Simulation summary

At the r²SCAN+SOC level, intermetallic Ni2RuPt in I-4m2, no. 119 shows a m_L(Ru) with spins along the c direction of 0.029 Bohr magnetons, a m_L(Pt) with spins along the c direction of 0.012 Bohr magnetons, a ruthenium orbital moment m_orb for S ∥ a of 0.047 Bohr magnetons and a platinum orbital moment m_orb for S ∥ a of -0.014 Bohr magnetons.
According to HSE06+SOC, CB electrons in D024 HfPd3 in P63/mmc, no. 194 has a thermopower at 600 K for a doping level of 1e+21 cm⁻³ of 5 uV/K.
At the r²SCAN+rVV10 shifted to the HSE06 gap level, AlTeS3 in P21/c, no. 14 shows a direct-transition absorption coefficient α(589 nm) of 17 per μm.
At the r2SCAN meta-GGA level, Ga2GeO4 in Ama2 shows a square root of the per-axis mean-square displacement (MSD) of Ga at 298 K of 0.087 Å, a square root of the per-axis mean-square displacement (MSD) of Ge at 298 K of 0.091 Å and a square root of the per-axis mean-square displacement (MSD) of O at 298 K of 0.110 Å.
According to r2SCAN meta-GGA, the 197Au Mössbauer spectrum of intermetallic Ca3Au2Al3 in Pnma, no. 62 has an electric quadrupole splitting at the gold nucleus of 1.09 mm/s, an EFG V_zz (Au) of 10.1 ×10²¹ V/m² and an electric field gradient asymmetry η at the gold nucleus of 0.39.
According to r²SCAN+SOC, the strontium zinc arsenide Sr2Zn2As3 in C2/m, no. 12 (remark: The undoped crystal's own electrons and holes change the coefficient by 10 μV/K or more up to 10¹⁹ per cm³ at 600 K and up to 10¹⁹ at 900 K, and the second set's often at heavier doping and lower temperature too. Those values hang on the gap, and on giving electrons and holes the same relaxation time. r2SCAN usually makes a gap too narrow. HSE06 gives these bands a gap of 0.65 eV) has an intrinsic Seebeck coefficient along the direction of highest electrical conductivity at room temperature of 25 uV/K.
At the r2SCAN meta-GGA level, intermetallic Ni3Au2Ga8 in Cmmm, no. 65 shows an EFG V_zz (Au) of -5.11 ×10²¹ V/m², an electric field gradient asymmetry η at the gold nucleus of 0.55, a magnitude of C_Q(Au) of 67.6 MHz and a maximum gold nuclear quadrupole resonance (NQR) frequency of 35.5 MHz.
At the r²SCAN+SOC level, intermetallic NiPt in Cmcm, no. 63 shows a m_L(Ni) with spins along the c direction of 0.035 Bohr magnetons and a Ni orbital magnetic moment (spin quantization axis along b) of 0.022 Bohr magnetons.
At the r2SCAN meta-GGA level, the 197Au Mössbauer spectrum of intermetallic YRhAu2 in I4/mmm, no. 139 shows an electric quadrupole splitting at the gold nucleus of 0.59 mm/s, an EFG V_zz (Au) of 5.52 ×10²¹ V/m² and an electric field gradient asymmetry η at the gold nucleus of 0.00.
At the r²SCAN+U+rVV10 shifted to the HSE06 gap level, the cesium copper nickel chloride CsCuNiCl6 in C2, no. 5 shows a direct-transition absorption coefficient α(589 nm) of 10 per μm.
According to r2SCAN meta-GGA, Pd6AuIn in C2/m has an EFG V_zz (Au) of -0.86 ×10²¹ V/m², an electric field gradient asymmetry η at the gold nucleus of 0.03, a magnitude of C_Q(Au) of 11.4 MHz, a maximum gold nuclear quadrupole resonance (NQR) frequency of 5.69 MHz and an electric field gradient asymmetry η at the indium nucleus of 0.08.
According to r2SCAN meta-GGA, intermetallic La2Ir2Ag in Immm, no. 71 has an electric field gradient asymmetry η at the lanthanum nucleus of 0.45, an EFG V_zz (Ir) of 28.4 ×10²¹ V/m² and an electric field gradient asymmetry η at the iridium nucleus of 0.73.
At the r2SCAN meta-GGA level, the TaN/InAlAs2(001) interface shows a specific interface energy γ_i of 0.36 J m⁻².
At the r2SCAN meta-GGA level, Li2ZnGeS4 in Pc, no. 7 shows a Ge a-axis RMS displacement at 298 K of 0.092 Å, a r.m.s. amplitude of vibration of germanium parallel to the b axis at 298 K of 0.092 Å, a Ge c-axis RMS displacement at 298 K of 0.094 Å, a S a-axis RMS displacement at 298 K of 0.105 Å, a r.m.s. amplitude of vibration of sulfur parallel to the b axis at 298 K of 0.110 Å and a S c-axis RMS displacement at 298 K of 0.106 Å.
According to r²SCAN+rVV10, a film of TiSi2(111) (Fddd) on trigonal SiO2(01-11) has an interface dipole Δ of -0.55 eV.
At the r²SCAN+rVV10 level, NpGeI6 in C2/m, no. 12 shows an energy above the hull (EAH) of 81 meV per atom.